Simulation summary

Task: estimate the r2SCAN result for a (100) film of SiO2 (about 8 Å thick, with Se for the outermost O).
Answer: work function φ 3.6 eV

Task: estimate the PBEsol result for a P substitutional on Ge (next to 2 Ge and 2 Sn) in ordered Sn0.5Ge0.5 (Pm, monoclinic) (doped with 12.5% phosphorus).
Answer: cell parameter a 5.994 Å, unit cell dimension b 4.403 Å, c lattice constant 8.578 Å, average distance from the dopant site to its 4 nearest neighbors 2.539 Å and change in cell volume per atom -0.676 %